Simulation summary

HISS gives a neutral S vacancy defect (VS) (site 6 of 6) in TaMoS3Te in Pm, No. 6 (24-atom cell) a near-Fermi-level density of states (DOS, window half-width ≈ 0.4 eV) of 0.230 states/eV per atom.
r2SCAN+D3(BJ) gives Hf2PtS2Te2Se2 in Cm, No. 8 a near-Fermi-level density of states (DOS, window half-width ≈ 0.4 eV) of 0.331 states/eV per atom and an energy of mixing ΔE_mix (reference states: Hf2PtS2Se4 and Hf2PtS2Te4, both in space group Cm) of 45.08 meV per atom.
LAK gives a neutral B interstitial (B_i) in BaRh2B2 in I4/mmm, No. 139 (25-atom cell) a near-Fermi-level density of states (DOS, window half-width ≈ 0.4 eV) of 0.326 states/eV per atom.
r²SCAN gives a substitutional Cu impurity at the Ni site (CuNi) (next to 3 Ga, 1 La, 3 Ni and 3 Y) in LaYNi4Ga2 in P-6m2, No. 187 (1 in 16) a near-Fermi-level density of states (DOS, window half-width ≈ 0.4 eV) of 0.607 states/eV per atom.
LDA (VWN) gives a substitutional La impurity at the Sr site (LaSr) in SrYIr4 in F-43m, No. 216 (1 in 4) a near-Fermi-level density of states (DOS, window half-width ≈ 0.4 eV) of 0.781 states/eV per atom.
optB88-vdW gives YB4 in P4/mbm a near-Fermi-level density of states (DOS, window half-width ≈ 0.4 eV) of 0.112 states/eV per atom.
rev-vdW-DF2 predicts that VZrS2Se2 in P-3m1, No. 164 has a near-Fermi-level density of states (DOS, window half-width ≈ 0.4 eV) of 0.468 states/eV per atom, a spin polarization near the Fermi level of 48.70 % and a largest local spin magnetic moment μ_spin of 1.093 μB.
r2SCAN+SOC predicts that a substitutional Cd impurity at the In site (CdIn) in Hf2CrIn in P4/mmm, No. 123 (1 in 8) has a near-Fermi-level density of states (DOS, window half-width ≈ 0.4 eV) of 0.680 states/eV per atom.
MS1 gives Mo2S2TeSe in Imm2, No. 44 a near-Fermi-level density of states (DOS, window half-width ≈ 0.4 eV) of 0.552 states/eV per atom.
HSE06 gives KCuF3 in Pm-3m a near-Fermi-level density of states (DOS, window half-width ≈ 0.4 eV) of 0.274 states/eV per atom.
PBEsol gives TiTa5C3 in R3, No. 146 a near-Fermi-level density of states (DOS, window half-width ≈ 0.4 eV) of 0.507 states/eV per atom.
r²SCAN gives TiNbAlN in P-6m2, No. 187 a near-Fermi-level density of states (DOS, window half-width ≈ 0.4 eV) of 0.430 states/eV per atom.